DFT results

Crystal & System & Method & Remark & Lattice thermal conductivity at 300 K with defect scattering from force-constant changes only [W m-1 K-1] \\
\hline
4H-SiC & Be_C, polytype 4H, cubic (k) C site, charge state -2, N_def = 1E20 cm^-3, direction-averaged, carrier scattering of phonons omitted & r²SCAN + T-matrix and Boltzmann transport & this method missed its lab check on dopants that give free carriers; the defect's scattering is probably a little low; the change in the bonds probably reaches beyond the atoms calculated & 271 \\